DFT results

At the HSE06 on r²SCAN geometries level, an O atom (bonded to 2 Ga and 1 Zn at 1.86 to 1.96 Å) in amorphous InGaZnO4 of low density (5.24 g/cm³) (defect-free, quenched sample 8) (remark: such values missed their lab check; a learned potential made the glass) shows a quadrupole coupling C_Q of ¹⁷O of 5.13 MHz.